1. Mo(110) with one threefold-site O atom per two top-layer Mo atoms (2×1 periodicity), surface Mo atom (bonded to O and 10 Mo, and to Cl of the adsorbate; 1.1 Å below the adsorbate-free surface's top heavy atom; one of 4 alike) beside reacted Cl2 (split into 2 × Cl (on Mo)), coverage 0.89 per nm²: RPBE ΔSCF on r2SCAN+rVV10 geometries (remark: other products may be lower) EB(Mo 3d5/2) (EF = 0, calibrated to one experimental line) 228.04 eV, Mo 3d5/2 CLS relative to the substrate component 0.14 eV